- CsGaS2-mC16 [C2/c], +1.2% biaxial strain in the (001) plane: PBE strain energy 0.279 meV atom⁻¹, half-trace of the in-plane stress tensor (compression negative) 0.238 GPa
- Hf1 S8 Ti2 V1 [#47], +2% biaxial strain parallel to (100): SevenNet-0 (machine-learned potential) strain energy 5.682 meV atom⁻¹, half-trace of the in-plane stress tensor (compression negative) 2.227 GPa
- ordered AlTa0.5Nb0.5O4 [#8], +2% uniaxial strain parallel to [100]: PBEsol strain energy 2.481 meV atom⁻¹, stress along the uniaxial loading direction (positive for tension) 3.427 GPa
- wurtzite CdS [#186], +1% uniaxial strain parallel to [11-20]: Stillinger-Weber (force field) strain energy 0.800 meV atom⁻¹, stress along the uniaxial loading direction (positive for tension) 1.028 GPa
- Al4 Pr1 Y1 [#216], -2% biaxial strain parallel to (001): MACE-MPA-0 (machine-learned potential) strain energy 8.320 meV atom⁻¹, half-trace of the in-plane stress tensor (compression negative) -3.300 GPa
- Na2FBr [Pmmn], -2.4% biaxial strain in the (100) plane, other dimensions held: PBE strain energy 5.241 meV atom⁻¹, half-trace of the in-plane stress tensor (compression negative) -1.657 GPa
- Hf3Zr2N5 [R-3m], -3% uniaxial strain along [010]: PET-OMat-S (machine-learned potential) strain energy 10.73 meV atom⁻¹, stress along the uniaxial loading direction (positive for tension) -10.05 GPa
- ordered Ga0.5Al0.5P0.75As0.25 [#6], +1.2% biaxial strain parallel to (100): GFN1-xTB (tight binding) strain energy 2.739 meV atom⁻¹, half-trace of the in-plane stress tensor (compression negative) 1.662 GPa
- As6 Ga3 In4 P1 [#160], -1% uniaxial strain parallel to [0001]: PBE strain energy 0.834 meV atom⁻¹, stress along the uniaxial loading direction (positive for tension) -0.963 GPa
- As4 Mo3 Nb1 [#6], -0.5% biaxial strain parallel to (001): PET-MAD-S 1.6 (machine-learned potential) strain energy 0.468 meV atom⁻¹, half-trace of the in-plane stress tensor (compression negative) -0.886 GPa
- SnSi3Ge4 [P-43m], -0.75% biaxial strain in the (111) plane: CHGNet 0.3.0 (machine-learned potential) strain energy 0.371 meV atom⁻¹, half-trace of the in-plane stress tensor (compression negative) -0.361 GPa
- Cu2O [Pn-3m], +2.4% biaxial strain in the (111) plane: PBEsol strain energy 1.148 meV atom⁻¹, half-trace of the in-plane stress tensor (compression negative) 0.840 GPa
- C3 Nb4 Ta2 [#164], +0.75% uniaxial strain parallel to [1-100]: PBE strain energy 0.842 meV atom⁻¹, stress along the uniaxial loading direction (positive for tension) 2.452 GPa
- Ba2Zr6BCl17 [I4/m], -2.4% biaxial strain in the (110) plane: PBEsol strain energy 6.810 meV atom⁻¹, half-trace of the in-plane stress tensor (compression negative) -1.611 GPa
- Ag3 Al4 La2 Pd3 [#38], -2.4% (100) biaxial strain, out-of-plane dimension fixed: PET-MAD-S 1.6 (machine-learned potential) strain energy 15.67 meV atom⁻¹, half-trace of the in-plane stress tensor (compression negative) -5.781 GPa
- ordered In0.8Ga0.2P0.6Sb0.4 [#160], -1.5% biaxial strain parallel to (11-20): SevenNet-0 (machine-learned potential) strain energy 2.930 meV atom⁻¹, half-trace of the in-plane stress tensor (compression negative) -1.071 GPa
- α-CsSnI3 [#221], -1% uniaxial strain parallel to [001]: SevenNet-l3i5 (machine-learned potential) strain energy 0.492 meV atom⁻¹, stress along the uniaxial loading direction (positive for tension) -0.320 GPa
- Co1 Fe4 [#69], -1% uniaxial strain parallel to [010]: MEAM (force field) strain energy 0.797 meV atom⁻¹, stress along the uniaxial loading direction (positive for tension) -2.173 GPa
- 8H-SiC, +1.5% biaxial strain parallel to (10-10): PET-OMat-S (machine-learned potential) strain energy 7.443 meV atom⁻¹, half-trace of the in-plane stress tensor (compression negative) 7.424 GPa
- S1 Se1 Sn1 [#156], +2.4% uniaxial strain parallel to [1-100]: PET-MAD-S 1.6+D3(BJ) (machine-learned potential) strain energy 4.293 meV atom⁻¹, stress along the uniaxial loading direction (positive for tension) 2.291 GPa
- Ba2 O9 Sr1 Ti3 [#25], under uniaxial strain of +2% in the [010] direction, other dimensions fixed: PBE (remark: doubtful) strain energy 4.049 meV atom⁻¹
- Cl1 Na1, under uniaxial strain of +2% in the [001] direction, other dimensions fixed: PET-MAD-S 1.6 (machine-learned potential) strain energy 1.511 meV atom⁻¹, stress along the uniaxial loading direction (positive for tension) 1.056 GPa
- calcite-type GaBO3 [R-3c], -1.2% biaxial strain in the (0001) plane: PET-MAD-S 1.6 (machine-learned potential) strain energy 4.097 meV atom⁻¹, half-trace of the in-plane stress tensor (compression negative) -6.477 GPa
- ordered HgS0.5Te0.5 [#115], -0.5% biaxial strain parallel to (001): r2SCAN strain energy 0.192 meV atom⁻¹, half-trace of the in-plane stress tensor (compression negative) -0.203 GPa